Compound & Symmetry & System & Functional & Remark & Result \\
\hline
HfTiSi$_2$O$_8$ & Immm & neutral O vacancy defect (next to 1 Hf, 1 Si and 1 Ti), calculated in a cell of 48 atoms & HSE06 & doubtful: a hybrid seldom loses a moment, so this one has probably kept a false state from its start & calculated widest gap near the Fermi level 1.322 eV; calculated gap between filled and empty levels 0.824 eV; net spin moment of the cell 0.000 μB; largest spin moment on one atom 0.758 μB \\
Ti$_6$TaCo$_5$(0 0 1) & Immm & 6.3 Å thick film & PET-OMat-S (machine-learned potential) & - & surface energy 1.8 J/m² \\
tungstenite (WS$_2$) & P6$_3$/mmc & neutral W vacancy defect, W-rich case, periodic cell with 24 atoms & rev-vdW-DF2 & - & defect formation energy 6.2 eV \\
RhPtCu$_4$ & P4/mmm & - & WC & - & density of states within about 0.2 eV of the Fermi level 0.783 states/eV per atom \\
BaLaAgS$_3$ & P2$_1$/m & - & PBEsol & - & bulk modulus 64 GPa \\
CsZnAs(11$\bar{2}$0) & P$\bar{6}$m2 & 8.4 Å thick film & HSE06 & - & calculated band gap 1.8 eV \\
MgZnSiO$_4$ & Pmc2$_1$ & Cu-for-Mg substitution, 1 of 4 replaced & r2SCAN & - & net spin moment of the cell 1 μB; largest spin moment on one atom 0.663 μB \\
FeNb2Te6 & C2/m & - & PBEsol+DMFT & - & largest lasting moment of a d shell in the paramagnet 2.346 μB; largest instantaneous moment of a d shell 2.549 μB \\
Co2NiCu2 & R-3m & (10-11) surface, 6.4 Å film & r2SCAN & - & mean distance to the nearest neighbour 2.415 Å; distance between the film's outermost nuclei 5.679 Å; shortest distance between two atoms 2.365 Å \\
MnCo$_3$Ga$_2$ & P$\bar{3}$m1 & neutral antisite Ga on the Mn sublattice, 36-atom simulation cell, with respect to the elemental phases & PET-OMat-S (machine-learned potential) & - & defect formation energy -0.1 eV \\
AuAg$_5$(1 1 0) & P4/mmm & 8.1 Å thick film & HSE06 & - & work function 4.1 eV \\
Hf$_2$Ni$_4$ZnAl(10$\bar{1}$0) & P$\bar{3}$m1 & 10.5 Å thick film & GAM & - & work function 3.8 eV \\